Computed values

[r²SCAN+rVV10] MgGa2S4 (magnesium thiogallate) (R-3m), at 600 K: lattice thermal conductivity (κl) along [100] = 10 W m-1 K-1, b-axis lattice thermal conductivity = 10 W m-1 K-1, lattice thermal conductivity κl in the c direction = 1.5 W m-1 K-1
[r²SCAN+rVV10] Cu6TaNbTe8 (P-4m2), at 300 K: frequency below which phonons contribute 50% of κL = 32 cm^-1, frequency below which phonons contribute 90% of κL = 58 cm^-1
[r2SCAN] Ho3Cu3Sb4 (I-43d): average self-force constant of Ho = 90 N/m, average self-force constant of Cu = 100 N/m, average self-force constant of Sb = 125 N/m
[r²SCAN+U] Ba4YMn3O12 (R-3m), at 600 K: third-order anharmonic force in classically sampled thermal configurations as a percent of the harmonic force = 24, Γ_4ph as a percentage of Γ_total for heat-carrying phonons = 21, percentage of lattice thermal conductivity from wave-like tunnelling = 35